{"formula": "C6GeSi7", "sg": "R3m, No. 160", "case": "P = 8 GPa", "xc": "GFN1-xTB (tight binding)", "remark": "doubtful: the k-mesh, or the interpolation on it, may be too coarse", "density of states N(E) averaged over approximately EF ± 0.4 eV [states/eV per atom]": 0.063}
{"formula": "Al8Ru4Y", "sg": "I4/mmm, No. 139", "xc": "DFT (LDA)", "density of states N(E) averaged over approximately EF ± 0.4 eV [states/eV per atom]": 0.713}